Simulation summary

Formula  Case  Method  Remark  log10 of the reaction rate per free site (s⁻¹) from the gas phase at 1 Torr and 100 °C  log10 of the reaction rate per free site (s⁻¹) from the gas phase at 1 Torr and 200 °C  log10 of the reaction rate per free site (s⁻¹) from the gas phase at 1 Torr and 300 °C  log10 of the reaction rate per free site (s⁻¹) from the gas phase at 1 Torr and 400 °C  Base-10 logarithm of the forward reaction rate constant (s⁻¹) from the adsorbed complex at 100 °C  Base-10 logarithm of the forward reaction rate constant (s⁻¹) from the adsorbed complex at 200 °C
α-cristobalite SiO2(101) with 4.9 single silanols per nm²  reaction O-AlEt2* + N2O → O-AlEt(OEt)* + N2 (oxidant's insertion; following O-H* + AlEt3 → O-AlEt2* + C2H6; the grafted Al is bonded to one O and one OH of the surface), 1.63 nm² cell  transition-state theory on HSE06-D3(BJ)//r²SCAN+rVV10  not checked against measurements  -18.7  -14.2  -11.3  -9.2  -11.7  -6.6